Computed values

We ran r2SCAN on Fe2Ni5 in C2/c and found that its unit-cell parameter a is 11.09 Å, its length of lattice vector b is 4.292 Å, its lattice parameter c is 6.446 Å, its theoretical density is 8.785 g/cm3, its mean nearest-neighbour (NN) spacing is 2.448 Å and its β angle of the conventional unit cell is 93.53 °.
When a Ta substitutional on Nb in cubic Co5Nb in F-43m, cubic (1 in 4) is calculated with r2SCAN, the unit-cell parameter a is 6.597 Å, the mean distance between the dopant and its 16 nearest neighbours is 2.761 Å and the change in average atomic volume is -0.163 %.
We ran r2SCAN on tetragonal SnScMg2 in P4/mmm, tetragonal and found that its unit-cell parameter a is 4.357 Å and its lattice parameter c is 4.560 Å.
When orthorhombic RuTaB in Pmma, orthorhombic is calculated with r2SCAN, the unit-cell parameter a is 10.79 Å, the length of lattice vector b is 3.198 Å and the lattice parameter c is 6.309 Å.